{"formula": "Ta3NbW2Zn2", "sg": "I4mm, #107", "xc": "optB88-vdW", "remark": "doubtful: it includes the strain energy of another functional's geometry", "alloy formation enthalpy from the P4/mmm parent compounds Nb2WZn and Ta2WZn [meV atom⁻¹]": 0.353}